DFT results

Q: What does r²SCAN ΔSCF give for an O atom (neighbours In at 2.18 Å (which has 5 O), In at 2.22 Å (5 O), In at 2.26 Å (6 O), In at 2.27 Å (5 O)) in amorphous InGaZnO4 cooled from the melt at 270 K/ps (pristine structure from quench run 8) (remark: not checked against measurements; a learned potential made the glass)?
A: The core-level O 1s binding-energy shift (relative to its element's mean in the defect-free film) is -0.29 eV.